tetragonal CuHfN2 in I41/amd, #141
functional: r²SCAN
electronic DOS in a window of about ±0.2 eV centered on the Fermi energy: 0.319 states/eV per atom